Calculated properties

| Crystal | System | Method | Remark | Result |
|---|---|---|---|---|
| reaction CH* → C* + H* on Si-terminated C54-TiSi2(111) | - | harmonic transition-state theory on optB88-vdW//rev-vdW-DF2 | the same calculation in rev-vdW-DF2 missed its lab check on barriers | log10 of the forward rate constant in s⁻¹ (200 °C) 2.4; log10 of the forward rate constant in s⁻¹ (300 °C) 4.3; log10 of the forward rate constant in s⁻¹ (400 °C) 5.6 |
| the reaction CHNH2* → NH2* + CH* on Al-terminated θ-CuAl2(001) | - | harmonic transition-state theory on RPBE//rev-vdW-DF2 | - | log10 of the forward rate constant in s⁻¹ (200 °C) 3.8; log10 of the forward rate constant in s⁻¹ (300 °C) 5.6; log10 of the forward rate constant in s⁻¹ (400 °C) 6.8; log10 of the backward rate constant in s⁻¹ (300 °C, per site at unit coverages) -3.0 |
| H* + Ru(CH3)Cl3* → CH4* + RuCl3* on Al-terminated RuAl(100) | - | harmonic transition-state theory on optB88-vdW//rev-vdW-DF2 | the same calculation in rev-vdW-DF2 missed its lab check on barriers | log10 of the forward rate constant in s⁻¹ (200 °C, per site at unit coverages) 4.7; log10 of the forward rate constant in s⁻¹ (300 °C, per site at unit coverages) 6.3; log10 of the forward rate constant in s⁻¹ (400 °C, per site at unit coverages) 7.3 |
| the reaction HCHO* → CH2* + O* on Ru(10-15) | - | harmonic transition-state theory on r2SCAN+rVV10//rev-vdW-DF2 | the same calculation in rev-vdW-DF2 missed its lab check on barriers | log10 of the forward rate constant in s⁻¹ (200 °C) 4.9; log10 of the forward rate constant in s⁻¹ (300 °C) 6.3; log10 of the forward rate constant in s⁻¹ (400 °C) 7.2; log10 of the backward rate constant in s⁻¹ (300 °C, per site at unit coverages) -3.6; log10 of the reaction probability per collision from the gas (300 °C) 0.0 |
| CH3C(CH)CH3* → CH3C(C)CH3* + H* on the Mo/N-terminated β-Mo2N(001) surface | - | harmonic transition-state theory on optB88-vdW//rev-vdW-DF2 | the same calculation in rev-vdW-DF2 missed its lab check on barriers | log10 of the forward rate constant in s⁻¹ (200 °C) 11.6; log10 of the forward rate constant in s⁻¹ (300 °C) 11.9; log10 of the forward rate constant in s⁻¹ (400 °C) 12.2; log10 of the backward rate constant in s⁻¹ (300 °C, per site at unit coverages) 6.6 |
| splitting of Rh(CH2CHCH2)(CO)2* into Rh(CO)2* + CH2CHCH2* on the mixed aluminum/rhodium-terminated RhAl(110) surface | - | harmonic transition-state theory on r2SCAN+rVV10//rev-vdW-DF2 | the same calculation in rev-vdW-DF2 missed its lab check on barriers | log10 of the forward rate constant in s⁻¹ (200 °C) 8.8; log10 of the forward rate constant in s⁻¹ (300 °C) 9.6; log10 of the forward rate constant in s⁻¹ (400 °C) 10.2; log10 of the backward rate constant in s⁻¹ (300 °C, per site at unit coverages) 6.5; log10 of the reaction probability per collision from the gas (300 °C) 0.0 |
| surface reaction TiF2(ads) + H(ads) → TiF(ads) + HF(ads) on Si/Ti-terminated Ti5Si3(0001) | - | harmonic transition-state theory on RPBE//rev-vdW-DF2 | its magnetic state may differ from rev-vdW-DF2's; the program warned about an electronic state | log10 of the forward rate constant in s⁻¹ (200 °C, per site at unit coverages) -17.3; log10 of the forward rate constant in s⁻¹ (300 °C, per site at unit coverages) -11.8; log10 of the forward rate constant in s⁻¹ (400 °C, per site at unit coverages) -8.0; log10 of the backward rate constant in s⁻¹ (300 °C, per site at unit coverages) 12.5 |
| the reaction CH3CH2CH2* → CH3CH2CH* + H* on Ru/Si-terminated CsCl-type RuSi(110) | - | harmonic transition-state theory on optB88-vdW//rev-vdW-DF2 | the same calculation in rev-vdW-DF2 missed its lab check on barriers | log10 of the forward rate constant in s⁻¹ (200 °C) 5.3; log10 of the forward rate constant in s⁻¹ (300 °C) 6.6; log10 of the forward rate constant in s⁻¹ (400 °C) 7.5; log10 of the backward rate constant in s⁻¹ (300 °C, per site at unit coverages) 9.4 |
| RhSi(011) surface reaction SiI3OC(CH3)(CHC(CH3)(O)) → SiI2OC(CH3)(CHC(CH3)(O)) + I (all species adsorbed, Si termination, MnP prototype, axes b < a < c) | - | harmonic transition-state theory on rev-vdW-DF2 | this method missed its lab check on barriers; a lower, chelated state may have been missed | log10 of the forward rate constant in s⁻¹ (200 °C) 9.8; log10 of the forward rate constant in s⁻¹ (300 °C) 10.4; log10 of the forward rate constant in s⁻¹ (400 °C) 10.8 |
| the reaction HCHO* → CH2* + O* on Si-terminated TaSi2(10-12) | - | harmonic transition-state theory on rev-vdW-DF2 | this method missed its lab check on barriers; the surface itself rearranges | log10 of the forward rate constant in s⁻¹ (200 °C) 5.4; log10 of the forward rate constant in s⁻¹ (300 °C) 6.8; log10 of the forward rate constant in s⁻¹ (400 °C) 7.8; log10 of the backward rate constant in s⁻¹ (300 °C, per site at unit coverages) -5.7; log10 of the reaction probability per collision from the gas (300 °C) 0.0 |
| splitting of chemisorbed CH3NC into adsorbed CH2NC and a hydrogen adatom on Si-terminated Mo5Si3(110) | - | harmonic transition-state theory on RPBE//rev-vdW-DF2 | - | log10 of the forward rate constant in s⁻¹ (200 °C) 5.0; log10 of the forward rate constant in s⁻¹ (300 °C) 6.3; log10 of the forward rate constant in s⁻¹ (400 °C) 7.2; log10 of the backward rate constant in s⁻¹ (300 °C, per site at unit coverages) 4.5 |
| splitting of chemisorbed SiFI3 into adsorbed SiFI2 and an iodine adatom on Si-terminated NbSi2(10-12) | - | harmonic transition-state theory on r2SCAN+rVV10//rev-vdW-DF2 | the same calculation in rev-vdW-DF2 missed its lab check on barriers | log10 of the forward rate constant in s⁻¹ (200 °C) 9.9; log10 of the forward rate constant in s⁻¹ (300 °C) 10.4; log10 of the forward rate constant in s⁻¹ (400 °C) 10.8; log10 of the backward rate constant in s⁻¹ (300 °C, per site at unit coverages) -4.3; log10 of the reaction probability per collision from the gas (300 °C) -0.9 |
| cyclo[CCH2CH2CCHCH2CH2CH]* + * → cyclo[CCCH2CH2CCHCH2CH2]* + H* over Ir(211) | - | harmonic transition-state theory on r2SCAN+rVV10//rev-vdW-DF2 | the same calculation in rev-vdW-DF2 missed its lab check on barriers | log10 of the forward rate constant in s⁻¹ (200 °C) 13.0; log10 of the forward rate constant in s⁻¹ (300 °C) 13.1; log10 of the forward rate constant in s⁻¹ (400 °C) 13.1; log10 of the backward rate constant in s⁻¹ (300 °C, per site at unit coverages) 2.9 |
| reaction Mo(N(CH3)2)4* → Mo(CH3NCH2)(N(CH3)2)3* + H* on Mo(321) | - | harmonic transition-state theory on RPBE//rev-vdW-DF2 | the barrier may be far too high, as the path may not begin at the reactant's lowest pose | log10 of the forward rate constant in s⁻¹ (200 °C) 8.2; log10 of the forward rate constant in s⁻¹ (300 °C) 9.1; log10 of the forward rate constant in s⁻¹ (400 °C) 9.7; log10 of the backward rate constant in s⁻¹ (300 °C, per site at unit coverages) -2.4; log10 of the reaction probability per collision from the gas (300 °C) -4.8 |
| the reaction CH2C(O)O* + O* → CHC(O)O* + OH* on Rh(111) | - | harmonic transition-state theory on rev-vdW-DF2 | this method missed its lab check on barriers | log10 of the forward rate constant in s⁻¹ (200 °C, per site at unit coverages) -3.4; log10 of the forward rate constant in s⁻¹ (300 °C, per site at unit coverages) -0.5; log10 of the forward rate constant in s⁻¹ (400 °C, per site at unit coverages) 1.6; log10 of the backward rate constant in s⁻¹ (300 °C, per site at unit coverages) 3.0 |
| reaction SiHOCH(CH2N(CH3)2)(CH3)* → SiOCH(CH2N(CH3)2)(CH3)* + H* on Ni/Si-terminated NiSi(010) (axes b < a < c) | - | harmonic transition-state theory on r2SCAN+rVV10//rev-vdW-DF2 | the same calculation in rev-vdW-DF2 missed its lab check on barriers; the surface itself rearranges; the barrier may be too low, as DFT didn't follow the whole path | log10 of the forward rate constant in s⁻¹ (200 °C) 6.1; log10 of the forward rate constant in s⁻¹ (300 °C) 7.4; log10 of the forward rate constant in s⁻¹ (400 °C) 8.3; log10 of the backward rate constant in s⁻¹ (300 °C, per site at unit coverages) 4.6 |
| formation of SiH* and iPr-amd* from SiHN(C(CH3)(NCH(CH3)2))(CH(CH3)2)* on the CoSi(100) surface terminated by Co and Si atoms | iPr-amd: N,N'-diisopropylacetamidinate | harmonic transition-state theory on rev-vdW-DF2 | this method missed its lab check on barriers | log10 of the forward rate constant in s⁻¹ (200 °C) 11.4; log10 of the forward rate constant in s⁻¹ (300 °C) 11.7; log10 of the forward rate constant in s⁻¹ (400 °C) 11.8; log10 of the backward rate constant in s⁻¹ (300 °C, per site at unit coverages) 8.6 |
| elementary step CH3C(C)CH2* + * → CH3C(C)CH* + H* on Ni(111) | - | harmonic transition-state theory on optB88-vdW//rev-vdW-DF2 | the same calculation in rev-vdW-DF2 missed its lab check on barriers | log10 of the forward rate constant in s⁻¹ (200 °C) 8.4; log10 of the forward rate constant in s⁻¹ (300 °C) 9.3; log10 of the forward rate constant in s⁻¹ (400 °C) 9.9; log10 of the backward rate constant in s⁻¹ (300 °C, per site at unit coverages) 7.9 |
| reaction cyclo[C(CH3)CH2CH2CHCH]* → MeCpH* + H* on Al/Sc-terminated Al3Sc(111) | MeCpH: 1-methylcyclopentadiene | harmonic transition-state theory on RPBE//rev-vdW-DF2 | - | log10 of the forward rate constant in s⁻¹ (200 °C) 6.4; log10 of the forward rate constant in s⁻¹ (300 °C) 7.6; log10 of the forward rate constant in s⁻¹ (400 °C) 8.5; log10 of the backward rate constant in s⁻¹ (300 °C, per site at unit coverages) 7.8 |
| reaction Mo(CH3C(CH2)(CH3)N)* → Mo* + CH3C(CH2)(CH3)N* on Si-terminated hexagonal MoSi2(10-11) | - | harmonic transition-state theory on r2SCAN+rVV10//rev-vdW-DF2 | the same calculation in rev-vdW-DF2 missed its lab check on barriers; the saddle has no imaginary mode on a rigid slab; the surface itself rearranges; the barrier may be too low, as DFT didn't follow the whole path; a much lower path may exist | log10 of the forward rate constant in s⁻¹ (200 °C) -6.1; log10 of the forward rate constant in s⁻¹ (300 °C) -2.9; log10 of the forward rate constant in s⁻¹ (400 °C) -0.7; log10 of the backward rate constant in s⁻¹ (300 °C, per site at unit coverages) 6.5 |
| splitting of chemisorbed CH2C(CH2)NH into adsorbed CH2C(CH2)N and a hydrogen adatom on Si-terminated CoSi2(111) | - | harmonic transition-state theory on optB88-vdW//rev-vdW-DF2 | the same calculation in rev-vdW-DF2 missed its lab check on barriers | log10 of the forward rate constant in s⁻¹ (200 °C) 3.7; log10 of the forward rate constant in s⁻¹ (300 °C) 5.3; log10 of the forward rate constant in s⁻¹ (400 °C) 6.4; log10 of the backward rate constant in s⁻¹ (300 °C, per site at unit coverages) 5.6 |
| dissociation of CH3* into CH2* and H* on the Si-terminated HfSi(210) surface (lattice parameters b < c < a) | - | harmonic transition-state theory on RPBE//rev-vdW-DF2 | - | log10 of the forward rate constant in s⁻¹ (200 °C) 5.0; log10 of the forward rate constant in s⁻¹ (300 °C) 6.4; log10 of the forward rate constant in s⁻¹ (400 °C) 7.4; log10 of the backward rate constant in s⁻¹ (300 °C, per site at unit coverages) 4.9 |
| SiI3N(CH3)2* dissociation to N(CH3)2* + SiI3* on Si-terminated WSi2(112) (tetragonal phase) | - | harmonic transition-state theory on r2SCAN+rVV10//rev-vdW-DF2 | the same calculation in rev-vdW-DF2 missed its lab check on barriers; only an estimate, as no saddle converged; further bonds break past the saddle | log10 of the forward rate constant in s⁻¹ (200 °C) 8.5; log10 of the forward rate constant in s⁻¹ (300 °C) 9.2; log10 of the forward rate constant in s⁻¹ (400 °C) 9.6; log10 of the backward rate constant in s⁻¹ (300 °C, per site at unit coverages) -3.7; log10 of the reaction probability per collision from the gas (300 °C) -0.1 |
| cleavage of Al(C2H5)Br2* into AlBr2* and C2H5* on γ-TiAl(110) terminated by Al | - | harmonic transition-state theory on rev-vdW-DF2 | this method missed its lab check on barriers | log10 of the forward rate constant in s⁻¹ (200 °C) 9.3; log10 of the forward rate constant in s⁻¹ (300 °C) 9.8; log10 of the forward rate constant in s⁻¹ (400 °C) 10.2; log10 of the backward rate constant in s⁻¹ (300 °C, per site at unit coverages) 11.3; log10 of the reaction probability per collision from the gas (300 °C) 0.0 |